When NO on the 2×1 reconstructed Si(100) surface terminated by one Cl per dimer atom (non-dissociative adsorption, θ = 0.85 nm⁻²) is calculated with r2SCAN+rVV10 (remark: the gap nearly closes, so it's sensitive to the cell and method; at best metastable, as a reacted form is lower in r2SCAN+rVV10), the E_def(surface) is 0.00 eV, the distortion energy of the adsorbate, E_dist,ads is 0.00 eV, the interaction term of the adsorption energy, with adsorbate and surface in their deformed geometries is -0.11 eV, the non-local van der Waals contribution to the adsorption energy is -0.07 eV, the change in zero-point vibrational energy on adsorption is 0.01 eV and the highest harmonic wavenumber of the adsorbate is 1926 cm-1.

When MeNH2 adsorbed on α-cristobalite SiO2(101) with 2.4 OSiMe3 and 2.4 OH per nm² (non-dissociative adsorption, θ = 0.61 nm⁻²) is calculated with r2SCAN+rVV10 (remark: distant slab atoms move, so it may depend on the cell's size; one of several forms of this termination), the E_def(surface) is 0.31 eV, the distortion energy of the adsorbate, E_dist,ads is 0.01 eV, the interaction term of the adsorption energy, with adsorbate and surface in their deformed geometries is -1.14 eV and the non-local van der Waals contribution to the adsorption energy is -0.22 eV.

We ran r2SCAN+rVV10 on tBuCOOH adsorbed on Si0.5Ge0.5(100)-(2×1), with one H on each dimer atom (coverage 0.82 per nm², intact) (remark: one random arrangement of the alloy; at best metastable, as a reacted form is lower in r2SCAN+rVV10) and found that its E_def(surface) is 0.01 eV, its distortion energy of the adsorbate, E_dist,ads is 0.02 eV, its interaction term of the adsorption energy, with adsorbate and surface in their deformed geometries is -0.44 eV and its non-local van der Waals contribution to the adsorption energy is -0.28 eV.

When NMe3 adsorbed on bare cubic TaN(100), distorted (non-dissociative adsorption, θ = 0.65 nm⁻²) is calculated with r2SCAN+rVV10 (remark: the thin slab distorts; the surface is metastable, as it has a lower form), the E_def(surface) is 0.16 eV, the distortion energy of the adsorbate, E_dist,ads is 0.06 eV, the interaction term of the adsorption energy, with adsorbate and surface in their deformed geometries is -1.66 eV and the non-local van der Waals contribution to the adsorption energy is -0.47 eV.

We ran r2SCAN+rVV10 on SiMe3(NMe2) adsorbed on TiN(111), with a full layer of O in the places of the next N, and H on one O in three (non-dissociative adsorption, θ = 1.08 nm⁻²) (remark: an idealized termination) and found that its E_def(surface) is 0.29 eV, its distortion energy of the adsorbate, E_dist,ads is 0.10 eV, its interaction term of the adsorption energy, with adsorbate and surface in their deformed geometries is -1.59 eV and its non-local van der Waals contribution to the adsorption energy is -0.54 eV.

When SiMe4 adsorbed on β-Si3N4(0001) with 6.0 NH2 and 6.0 NH per nm² (non-dissociative adsorption, θ = 0.67 nm⁻²) is calculated with r2SCAN+rVV10, the E_def(surface) is 0.00 eV, the distortion energy of the adsorbate, E_dist,ads is 0.00 eV, the interaction term of the adsorption energy, with adsorbate and surface in their deformed geometries is -0.42 eV and the non-local van der Waals contribution to the adsorption energy is -0.28 eV.

We ran r2SCAN+rVV10 on MoCl5 adsorbed on fluorinated monoclinic HfO2(-111), with 18.3 F per nm² (coverage 0.76 per nm², intact) (remark: the surface is metastable, as it has a lower form; a bond of the surface opens) and found that its E_def(surface) is 1.37 eV, its distortion energy of the adsorbate, E_dist,ads is 0.81 eV, its interaction term of the adsorption energy, with adsorbate and surface in their deformed geometries is -3.11 eV, its non-local van der Waals contribution to the adsorption energy is -0.60 eV, its change in zero-point vibrational energy on adsorption is 0.04 eV and its highest harmonic wavenumber of the adsorbate is 427 cm-1.

We ran r2SCAN+rVV10 on adsorbed B2H6 on hydroxylated bixbyite-type Y2O3(111), 3.1 bridging OH/nm² (non-dissociative adsorption, θ = 0.52 nm⁻²) (remark: at best metastable, as a reacted form is lower in r2SCAN+rVV10) and found that its E_def(surface) is 0.02 eV, its distortion energy of the adsorbate, E_dist,ads is 0.02 eV, its interaction term of the adsorption energy, with adsorbate and surface in their deformed geometries is -0.58 eV and its non-local van der Waals contribution to the adsorption energy is -0.20 eV.